Computed values

r2SCAN+rVV10 run on SrCaHf₂O₆ (Pmn2₁, #31) finished: volume per atom = 13.1 A^3/atom
r2SCAN run on Mn₉Ag₂Al₅ (P4mm, #99), (001) slab finished: surface formation energy = 1.17 J/m2
r2SCAN+rVV10, with faces that a learned potential relaxed and DFT didn't run on Rb₂Mg₇Te₈ (P-4m2, #115), face: (1 1 9) finished: energy of formation of a 5 nm nanocrystal based on surface slabs optimised with an ML potential instead of DFT = -0.952 eV per atom
r2SCAN+rVV10 run on Y₅Ru₄Te₅ (P4/n, #85) finished: G = 40 GPa, Young's modulus of elasticity = 106 GPa
r2SCAN+rVV10 run on Rh₂Se₃ (R-3, #148) finished: total magnetic moment per atom = 0.00 μB/atom
r2SCAN run on α-Fe finished: G = 67 GPa, Young's modulus of elasticity = 177 GPa; vs expt.: shear modulus 81.6 GPa (293 K, soft), Young's modulus 210 GPa (99% Fe)
PBEsol run on Tl2Mg2S3 (R-3m) finished: ionisation energy of a hydrogen-like donor = 25.9 meV, a_B* of a hydrogen-like donor = 15.3 Å, effective static dielectric constant seen by a point charge = 17.8
RPBE run on Ni₂CuGa (I4/mmm, #139), (112) slab (remark: relaxed again to a volume 8% larger than its try's) finished: E_ad of H using RPBE = -0.57 eV, ΔE_ads(CH₃) at the RPBE level = 0.88 eV, ΔE(*H) − ΔE(*CH₃) (GGA-RPBE) = -1.44 eV
r2SCANh run on Sr₁₆W₇SeO₄₀ (Pm, #6) finished: heat of formation = -2.83 eV per atom
HSE06 run on InGa₃Te₄ (Pm, #6) finished: theoretical VBM–CBM gap = 1.64 eV
r2SCAN+rVV10 run on Pb₄CdTe₅ (I4/m, #87) finished: crystallographic density D_x = 7.98 g/cm³, formation energy ΔE_cp relative to the most competing phases = 34 meV/atom, cohesion energy = 3.09 eV per atom
r2SCAN+rVV10 run on InSiAsO₆ (P312, #149) finished: volume per atom = 9.9 A^3/atom